Simulation summary

We ran r2SCAN+rVV10 on NbSeS [Pnma] and found that its exfoliation energy is 22.4 meV/Å² and its exfoliation energy without the dispersion term is 4.22 meV/Å². When Mg2In2S5 [P-3m1] is calculated with r2SCAN+rVV10, the exfoliation energy is 16.2 meV/Å² and the exfoliation energy without the dispersion term is 3 meV/Å². When SrBi2O4 [C2/m] is calculated with r2SCAN+rVV10, the exfoliation energy is 22.3 meV/Å². We ran r2SCAN+D4 on niobium trisulfide (NbS3) [P2_1/m] and found that its exfoliation energy is 17.4 meV/Å² and its exfoliation energy without the dispersion term is 4.29 meV/Å². We ran r2SCAN+rVV10 on NbTe2 [R3m] and found that its exfoliation energy is 22.47 meV/Å². We ran r2SCAN+D4 on GeSiSe3 [P2_1/c] and found that its exfoliation energy is 14.3 meV/Å². We ran r2SCAN+D3 on BiTeSe4 [P2/m] and found that its exfoliation energy is 23.9 meV/Å² and its exfoliation energy without the dispersion term is 7.34 meV/Å². When La2TeI2 [R-3m] is calculated with r2SCAN+D4, the exfoliation energy is 9.58 meV/Å². We ran r2SCAN+U+rVV10 on ilmenite-type TiSnO3 [R-3] and found that its exfoliation energy is 15.71 meV/Å². We ran r2SCAN+rVV10 on 2Ha-tantalum diselenide and found that its exfoliation energy is 22.1 meV/Å² and its exfoliation energy without the dispersion term is 4.69 meV/Å². When Sb2OSe2 [P4/nmm] is calculated with r2SCAN+D4, the exfoliation energy is 26.8 meV/Å² and the exfoliation energy without the dispersion term is 12.38 meV/Å². We ran r2SCAN+rVV10 on AsTeSe4 [C2/m] and found that its exfoliation energy is 21.8 meV/Å² and its exfoliation energy without the dispersion term is 6.62 meV/Å². We ran r2SCAN+rVV10 on magnesium bromide (MgBr2) [R-3m] and found that its exfoliation energy is 11.5 meV/Å² and its exfoliation energy without the dispersion term is 2.02 meV/Å². We ran r2SCAN+rVV10 on Mn2TaSe6 [C2/m] and found that its exfoliation energy is 21.6 meV/Å². We ran r2SCAN+U+rVV10 on NiTc3O8 [R-3m] and found that its exfoliation energy is 24.8 meV/Å². We ran r2SCAN+rVV10 on Ni2Te4Br [R-3m] and found that its exfoliation energy is 33.6 meV/Å² and its exfoliation energy without the dispersion term is 12.83 meV/Å².